DFT results

interstitial C near the interface of SiO2 on 4H-SiC(1-100), 0.1 Å into the amorphous SiO2 from interface 1, bonded to 1 C + 1 O + 1 Si at charge +2, bonded to 1 C + 3 Si at charge -2 / DFT (r2SCAN) (remark: one site in one model; a metastable level in HSE06; includes a wider rearrangement of the stack; the same calculation in HSE06 missed its lab check) / Fermi level above the 4H-SiC VBM at which charge states +1 and 0 have equal formation energy: 0.53 eV